According to r2SCAN+rVV10, ScAl3(100) grown on ThGe(100) has a work per unit area to separate the interface into two free surfaces of 2.00 J/m², a minimum distance across the interface d_min of 2.52 Å and a work function of the film minus that of the substrate of 0.526 eV.
According to r2SCAN+rVV10, Pd(111) grown on SnWO4(010) has a minimum distance across the interface d_min of 2.60 Å and an interface dipole potential step ΔV of 0.847 eV.
At the r2SCAN+rVV10 with HSE06 band edges level, a MgF2(100)/SrHBr(001) junction shows a ΔEv (film relative to the substrate) of -4.59 eV and a ΔEc (film relative to the substrate) of 0.270 eV.
According to r2SCAN+rVV10, I-42m Cu2CdSnTe4(001) on I4/mmm Sr2ZnN2(001) has a work per unit area to separate the interface into two free surfaces of 0.791 J/m², a minimum distance across the interface d_min of 1.85 Å and an interface dipole potential step ΔV of 2.46 eV.
According to HSE06 with r2SCAN's spin-orbit shift, a bilayer with Sb2Te3 on top of SnS has a calculated energy gap of the bottom layer of 2.13 eV and a calculated energy gap of the top layer of 0.718 eV.
At the r²SCAN level, an IrSi contact to InGaAs2(110) shows an interfacial energy σ of 1.23 J/m².
According to r2SCAN+rVV10, Ge3N4(10-10) grown on CuInSe2(110) has a work per unit area to separate the interface into two free surfaces of 1.41 J/m², a minimum distance across the interface d_min of 1.85 Å and an interface dipole potential step ΔV of 0.361 eV.
According to r2SCAN+rVV10, Gd3NbO7(100) grown on cubic ZrO2(110) has a work per unit area to separate the interface into two free surfaces of 2.02 J/m², a minimum distance across the interface d_min of 2.04 Å and an interface dipole potential step ΔV of -1.17 eV.
At the r2SCAN+rVV10 with HSE06 band edges level, Pt(111)/KTaO3(110) shows an n-type SBH of 0.306 eV.
At the r2SCAN+rVV10 level, ThN(100) grown on ZnAs(001), coincidence cell 2 shows a minimum distance across the interface d_min of 2.16 Å and an interface dipole potential step ΔV of -1.89 eV.
At the r2SCAN+rVV10 level, P63/mmc Co(0001) on P63mc CuI(0001)B, fit 3 shows a minimum distance across the interface d_min of 2.48 Å and an interface dipole potential step ΔV of 0.414 eV.
At the r2SCAN+rVV10 level, Au(111) grown on LaGa2(0001) shows a work per unit area to separate the interface into two free surfaces of 2.78 J/m², a minimum distance across the interface d_min of 2.93 Å and a work function of the film minus that of the substrate of 1.80 eV.
According to r²SCAN, SiO2/HfO2 (amorphous, oxide dipole layer with Ba/Yb = 50/50) (remark: a learned potential made the glass) has a threshold-voltage change (ΔVTH) of -0.922 V, a Δt (thickness added to the stack) of 2.78 Å and an excess energy per cation over the crystalline oxide of -0.804 eV.
According to r2SCAN+rVV10, Si(110) grown on CuGaS2(103), coincidence cell 4 has a work per unit area to separate the interface into two free surfaces of 1.79 J/m², a minimum distance across the interface d_min of 2.14 Å and an interface dipole potential step ΔV of -0.469 eV.
According to a dielectric-dependent hybrid with spin–orbit coupling, Ca0.5Sr0.5SnO3/AgTaO3 grown on SrTiO3(001) has a ΔEv (first layer relative to the second layer) of -1.29 eV, a calculated energy gap of the first layer of 5.00 eV and a calculated energy gap of the second layer of 3.28 eV.
According to r2SCAN+rVV10 with HSE06 band edges, a CuGaS2(110)/SiC(110) [F-43m] junction has a ΔEv (film relative to the substrate) of 0.487 eV and a ΔEc (film relative to the substrate) of 0.447 eV.
At the r2SCAN+rVV10 level, NaLuS2(0001) grown on MoSe2(0001) shows a work per unit area to separate the interface into two free surfaces of 0.295 J/m², a minimum distance across the interface d_min of 2.83 Å and an interface dipole potential step ΔV of -1.23 eV.
At the r2SCAN+rVV10 with HSE06 band edges level, Ti(0001) on MgO(001) (rock salt structure) shows an n-type SBH of 1.96 eV.
According to r2SCAN+rVV10, MgB2(0001) grown on hexagonal CdS(10-10) (remark: this method failed a lab check: work of separation) has a work per unit area to separate the interface into two free surfaces of 1.30 J/m².
At the r2SCAN+rVV10 with HSE06 band edges level, Fm-3m Al(100) on F-43m InP(100), fit 2 (remark: this method failed a lab check: a barrier's change between two metals on one substrate) shows an n-type SBH of 0.583 eV and a p-type SBH of 0.799 eV. When Al on InP is measured, the Schottky barrier for electrons is 0.52 eV ((110) face, 300 K, n-type, chemically etched surface, C-V) and the Schottky barrier for holes is 1.12 eV ((100) face, 300 K, p-type, chemically etched surface, C-V).
At the r2SCAN+rVV10 with HSE06 band edges level, a Lu(10-10)/SrTiO3(100) stack (remark: this method failed a lab check: a barrier's change between two metals on one substrate) shows an n-type SBH of 0.0267 eV and a p-type SBH of 3.31 eV.
According to r2SCAN+rVV10 with HSE06 band edges, a Cu(111)/As2S3(010) stack (remark: this method failed a lab check: a barrier's change between two metals on one substrate) has an n-type SBH of 1.27 eV and a p-type SBH of 1.44 eV.
At the r2SCAN+rVV10 with HSE06 band edges level, a LuIr2(110)/Na2S(110) stack, coincidence cell 2 (remark: this method failed a lab check: a barrier's change between two metals on one substrate) shows an n-type SBH of 0.779 eV and a p-type SBH of 2.81 eV.
At the r2SCAN+rVV10 with HSE06 band edges level, Ga(010)/YVO4(110) shows an n-type SBH of 0.351 eV.
According to r2SCAN+rVV10, InGaO3(11-20) grown on FeAs2(101), coincidence cell 2 has a work per unit area to separate the interface into two free surfaces of 1.51 J/m², a minimum distance across the interface d_min of 1.90 Å and an interface dipole potential step ΔV of -0.997 eV.
At the HSE06 with spin–orbit coupling level, ZnO/Mg0.25Cd0.125Zn0.625O on ZnO(10−10) shows a ΔEc (second layer relative to the first layer) of 0.0135 eV, a calculated energy gap of the first layer of 2.47 eV and a calculated energy gap of the second layer of 2.72 eV.
According to r2SCAN+rVV10, Cr(110)/polar orthorhombic hafnia-type HfO2(100) (remark: this method failed a lab check: a work of adhesion's change between two substrates) has a reversible work per unit area to separate the interface into two free surfaces of 2.25 J/m², a work of adhesion (limited to the metal's work of cohesion) of 2.25 J/m² and a Young's contact angle of 106 °.
According to r²SCAN, an AuTi/HfO2 gate stack (remark: a learned potential made the glass) has a work function of the metal surface exposed by separating the interface of 3.66 eV and an unrelaxed work of adhesion of 2.90 J/m².
At the r2SCAN+rVV10 level, AlF3(0001) grown on WSe2(0001), coincidence cell 2 shows a minimum distance across the interface d_min of 3.09 Å and an interface dipole potential step ΔV of -0.0644 eV.
According to r2SCAN+rVV10, Au(110) grown on AlInAs2(100) [zincblende (110)] (remark: this method failed a lab check: work of separation) has a work per unit area to separate the interface into two free surfaces of 1.46 J/m².
At the r2SCAN+rVV10 level, Fm-3m ZrB12(111) on P6/mmm HfB2(10-11) shows a work per unit area to separate the interface into two free surfaces of 4.29 J/m², a minimum distance across the interface d_min of 1.74 Å and a work function of the film minus that of the substrate of 1.71 eV.
At the r2SCAN+rVV10 level, R-3m AgInO2(01-12) on P42/mnm SnO2(110), fit 2 shows a work per unit area to separate the interface into two free surfaces of 1.01 J/m², a minimum distance across the interface d_min of 2.13 Å and an interface dipole potential step ΔV of -0.968 eV.